Calculated properties

HSE06 on r2SCAN geometries predicts that an O atom (bonded to 2 In, 1 Ga and 1 Zn; 3.11 Å from the defect) at interstitial H (charge -1; as H on metal; nearest metals In at 1.7 Å, Ga at 2.9 Å, In at 2.9 Å, Ga at 3.4 Å and Ga at 3.5 Å) in amorphous InGaZnO4 of low density (5.53 g/cm³) (remark: such values missed their lab check; a learned potential made the glass; usually not the lowest form at this charge; includes a lasting rearrangement of the glass) has an oxygen-17 quadrupolar coupling C_Q of -3.71 MHz.